With DFT (r2SCAN), we obtain for an In atom (bonded to 6 O; 3.91 Å from the defect) at an O vacancy holding one H (charge -1; as H on metal; the missing O was bonded to 2 In, 1 Ga and 1 Zn; nearest metals Ga at 2.0 Å, In at 2.2 Å, In at 2.2 Å, Zn at 2.3 Å and In at 3.4 Å) in amorphous multicomponent oxide with In, Ga and Zn cations in a mole ratio of 5:1:3 (remark: not checked against measurements; a learned potential made the glass; it may ionize in a larger cell; metals trap two of the electrons, and in HSE06 such forms are almost never as stable as charge +1; without the cell's charged background, about 0.2 eV higher per unit of positive charge; with the core hole its sign may differ) an initial-state In 1s binding-energy shift (relative to its element's mean in the defect-free film) of -0.15 eV and an initial-state In 1s binding-energy shift (relative to the same atom without the defect) of -0.02 eV.
Calculations on an F atom (bonded to W; one of 5 alike) of intact adsorbed WF6 on amorphous Si3N4 with 4.3 NH2 and 4.3 NH per nm² (coverage 0.86 per nm²) with r2SCAN on r2SCAN+rVV10 geometries (remark: one small patch, and a learned potential made the glass; the surface is metastable, as it has a lower form; partly dissociated, with a bond stretched by over 18%; less sure, as electrons probably drifted into a level that the hole pulls down) yield a Bader charge of F (with the core hole, counting its charge) of 0.05 e and an adsorbate's gain of Bader electrons with the core hole (which overstates the charge transfer) of 0.41.
With LAK on r2SCAN geometries, we obtain for an O atom (bonded to 1 Ga and 2 Zn; 3.71 Å from the defect) at interstitial H (charge +1; as a hydroxyl; nearest metals Ga at 2.4 Å, Zn at 2.5 Å, Zn at 2.6 Å, Zn at 2.8 Å and Ga at 2.9 Å) in amorphous multicomponent oxide with In, Ga and Zn cations in a mole ratio of 1:1:2 (remark: such values missed their lab check; a learned potential made the glass) a quadrupole coupling C_Q of ¹⁷O of 3.85 MHz.
Calculations on Ta [Im-3m] (in uniaxial strain normal to (110), lateral lattice held) with DFT (r2SCAN) (remark: past the first instability in r2SCAN) yield a true tensile stress (at 9% tensile strain) of 20.4 GPa, a true tensile stress (at 12% tensile strain) of 24.5 GPa, a true tensile stress (at 15% tensile strain) of 27.8 GPa, a true tensile stress (at 18% tensile strain) of 30.6 GPa, a true tensile stress (at 21% tensile strain) of 32.9 GPa and a true tensile stress (at 24% tensile strain) of 34.7 GPa.
With r2SCAN ΔSCF on r2SCAN+rVV10 geometries, we obtain for a Ru atom (in C8H8O2Ru; bonded to 6 C, and to 2 Ru of the surface) of reacted tricarbonyl(1,3-cyclohexadiene)ruthenium (split into C8H8O2Ru (on Ru) and CO (on Ru)) on bare Ru(0001) surface (coverage 0.99 per nm²) (remark: its lab check passed, but had no case like this; other products may be lower; less sure for a transition metal in a compound) a core-level Ru 3d5/2 binding energy (from the Fermi level, calibrated to one measured line) of 280.12 eV, a core-level Ru 3d5/2 binding-energy shift (relative to the substrate's own line) of 0.13 eV, an initial-state part of the Ru 3d5/2 shift (relative to the substrate's own line) of -0.21 eV and a final-state (screening) part of the Ru 3d5/2 shift (relative to the substrate's own line) of 0.34 eV.
Calculations on a substrate-free SnO<sub>2</sub> film (tetragonal rutile, P42/mnm) with (100) orientation and 6 layers of cations (2×1 cell, with 1 × (O replaced by 2 Cl) on each face per 30 Å² cell) with one-shot HSE06 on r2SCAN+rVV10 orbitals and geometries (remark: this method missed its lab check; the k-mesh can miss a band edge) yield an ionisation energy (from the bulk band edge, mean of both faces) of 9.59 eV.
With ωB97M-V//ωB97X-D3(BJ), we obtain for Se(OH)⁻(g) → Se(g) + OH⁻(g) (remark: not checked against measurements) a dissociation energy at 0 K of 2.83 eV.
Calculations on an In atom (bonded to 5 O; 3.48 Å from the defect) at interstitial H (charge -1; as H on metal; nearest metals Ga at 1.7 Å, Zn at 1.9 Å, Ga at 2.4 Å, Ga at 2.6 Å and Ga at 3.2 Å) in a-InGaZnO<sub>4</sub> obtained at a quenching rate of 3 K ps⁻¹ with DFT (r2SCAN) (remark: such values missed their lab check, which had only other elements; a learned potential made the glass; usually not the lowest form at this charge) yield a quadrupole coupling C_Q of ¹¹⁵In of 171 MHz and a field-gradient asymmetry η of 0.50.
With ωB97M-V//ωB97X-D3(BJ), we obtain for the gas-phase ion-pair formation e⁻ + SiMe(NHMe) → Si(NHMe)⁺ + CH3⁻ + e⁻ (remark: not checked against measurements) a thermochemical threshold energy at 0 K of 9.58 eV.
Calculations on Sn<sub>3</sub>Pt<sub>2</sub> [P6<sub>3</sub>/mmc] (r2SCAN structure) with hybrid DFT (HSE06) yield a ballistic conductance per area (across the (0001) plane) of 0.378 ×10¹⁵ S/m², a ballistic conductance per area (across the (10-10) plane) of 0.577 ×10¹⁵ S/m², a ballistic conductance per area (across the (11-20) plane) of 0.590 ×10¹⁵ S/m² and a ballistic conductance per area (across the (10-11) plane) of 0.562 ×10¹⁵ S/m².
With HISS, we obtain for the V<sub>O</sub>–H<sub>i</sub> pair in bixbyite In<sub>2</sub>O<sub>3</sub> (net spin 1 μB at charge +2 and 0 μB at charge +1, in a metastable form at charge +2) (remark: one charge is never the lowest (negative U); the pair isn't bound at some charges; one vibration describes it poorly; the host also self-traps holes; such barriers missed their lab check, and real ones can be far lower) a classical capture barrier from the configuration-coordinate curves (hole capture at charge +1) of 0.19 eV.
With DFT (PBEsol), we obtain for polar orthorhombic (Pca21) HfO2 with Gd on 6.25% of the cation sites and compensating vacancies on 1.56% of the O sites ((111) film at +3% biaxial strain, one quasi-random Hf30Gd2O63 cell, single domain, axis 1 the long one and 3 along the polarization as counted from fluorite) (remark: not checked against measurements) an elastic constant C44 of 72 GPa, an elastic constant C55 of 21 GPa and an elastic constant C66 of 77 GPa.